Simulation summary

(110)-oriented VIr3In2 surface (P4/mmm, tetragonal), 8.2 Å thick film; r2SCAN; work function: 4.66 eV
(100)-oriented VPd2NiGe2 surface (P21/m, monoclinic), 18.6 Å thick film; HSE06; work function: 4.65 eV
(101)-oriented Ba2Sr2Zn surface (I4/mmm, tetragonal), 12.1 Å thick film; r²SCAN+SOC; work function: 2.39 eV
CaPtZn3, (110)-oriented slab, ~10 Å thick ({112} of the parent tetragonal lattice), outermost Ca replaced by Ba; HSE06; work function: 2.80 eV
elemental lithium, (0001)-oriented slab, thickness ~15 Å, Ag replacing the outermost Li atoms; TASK; work function: 3.27 eV
(10-10)-oriented TiRhP surface (P-62m, hexagonal), 21.5 Å thick film; PBEsol; work function: 3.79 eV
TiAg, (101)-oriented slab, thickness ~14 Å, Cu replacing the outermost Ag atoms; HSEsol; work function: 4.24 eV
TaPd3 (Pmmn), (100) surface, 11.3 Å film; rev-vdW-DF2; work function: 4.97 eV
(100)-oriented ordered PdGe0.5Si0.5 surface (P21, monoclinic), 14.8 Å thick film; BLYP; work function: 4.15 eV
GdPtSi, (110) film, about 7 Å thick, with Pd for the outermost Pt; r2SCAN; work function: 3.78 eV
ScNi, (110)-oriented slab, thickness ~9 Å, Cu replacing the outermost Ni atoms; vdW-DF-C09; work function: 3.02 eV
Ta2NbVN4 (P-6m2), (11-20) surface, 5.8 Å film; LDA (remark: doubtful); work function: 4.01 eV
(110)-oriented CuAl4 surface (I4/mmm, tetragonal), 8.0 Å thick film; r2SCAN; work function: 4.46 eV
(001)-oriented HfFeGe surface (I4/mmm, tetragonal), 13.1 Å thick film; r2SCAN; work function: 3.40 eV
(100)-oriented Ni4Au2Sn7 surface (C2/m, monoclinic), 13.2 Å thick film; PBEsol; work function: 4.54 eV
Zr3O, (10-10) film, about 8 Å thick, with N for the outermost O; PBEsol; work function: 3.13 eV
Ir2Pt (Cmcm), (001) surface, 9.6 Å film; r²SCAN+rVV10; work function: 5.76 eV
BaSc4Al5 (P4/mmm), (101) surface, 13.6 Å film; HSE03; work function: 3.19 eV
Zn4Ga5Al2 (C2/m), (100) surface, 10.4 Å film; LDA; work function: 4.21 eV
Ag4CuS2 (R-3m), (0001) surface, 7.1 Å film; LDA; work function: 4.88 eV
MgYAuAg, (110)-oriented slab, ca. 7 Å thick; LDA; work function: 3.23 eV
(110)-oriented Ti5Rh4Pd surface (P4/mmm, tetragonal), 8.2 Å thick film; r2SCAN; work function: 4.20 eV
(10-11)-oriented Rh4Cu surface (R-3m, rhombohedral), 4.6 Å thick film; HSE12s; work function: 4.92 eV
(001)-oriented SrPtIn surface (P213, cubic), 10.5 Å thick film; PBEsol; work function: 3.64 eV
ScIr2Ga4 (R-3m), (0001) surface, 13.8 Å film; r²SCAN+D3(BJ)+SOC; work function: 4.24 eV
YScAuAg, (110)-oriented slab, thickness ~10 Å, Mg replacing the outermost Ag atoms; LDA; work function: 3.26 eV
Co3Ni (R-3m), (11-20) surface, 3.7 Å film; r2SCAN; work function: 4.27 eV
(100)-oriented ZrCoSi surface (P4/nmm, tetragonal), 9.3 Å thick film; HSE06; work function: 3.81 eV
TaSnPtS6 (Cm, monoclinic), free-standing 2D crystal, 1L; LDA (remark: doubtful); work function: 5.54 eV
(10-11)-oriented Ca6Sn2O surface (P-3m1, trigonal), 12.3 Å thick film; r2SCAN; work function: 3.06 eV
(11-20)-oriented titanium(II) selenide surface (P-6m2, hexagonal), 11.8 Å thick film; optB86b-vdW; work function: 3.97 eV
(11-20)-oriented MgYAu4Zn2 surface (R-3m, rhombohedral), 11.2 Å thick film; PBEsol; work function: 4.22 eV